Simulation summary

We ran DFT-r2SCAN on B interstitial at the coincidence-site-lattice interface between Al₃Sc(111) and N-terminated TaN(0001) with the WC structure (most favorable segregation site, 1 solute per 0.87 nm², supercell with 1:4 surface cells, rotation angle 0°, in-plane strains in TaN of -1.6% and -1.6%) (remark: an idealized interface, with no sites tried inside the TaN) and found that its shortest B-Sc distance from the solute is 2.21 Å and its Voronoi volume of the B solute is 9.5 Å³.